With PBE0-D3(BJ)//ωB97X-D3(BJ), we obtain for the gas-phase dissociation Nb(NtBu)H2 → Nb(NtBu)H + H (remark: not checked against measurements) a bond dissociation energy (BDE) at 0 K of 2.83 eV.
Calculations on the reaction Al(N(CH3)2)(CH3)* → Al(CH3)* + N(CH3)2* on W(110) with r2SCAN+rVV10//rev-vdW-DF2 (remark: the same calculation in rev-vdW-DF2 missed its lab check) yield a transition-state energy relative to the adsorbed reactant of 0.31 eV.
Calculations on the •Ga≡N3 defect near the Al2O3/Al0.25Ga0.75N(0001) interface (0.9 Å into the Al0.25Ga0.75N from interface 1, the Ga face, (0001), of Al0.25Ga0.75N against Al2O3, total charge 0, reaction: Ga• + HF → Ga-F + H) with HISS (remark: one path at one site in one model; the released atom ends up bonded, not free; the reactants have a lower arrangement; not checked against measurements) yield an energy barrier from the initial state to the transition state of 0.87 eV and an energy difference between final and initial states, E_f − E_i of 0.17 eV.
With ωB97M-V//ωB97X-D3(BJ), we obtain for the gas-phase protolysis NbCl5 + CH3CH(CH3)OH → Nb(CH3CH(CH3)O)Cl4 + HCl (remark: this method missed its lab check on activation energies) an enthalpy of activation at 298 K (singlet pathway, from separated reactants) of -14.8 kJ/mol.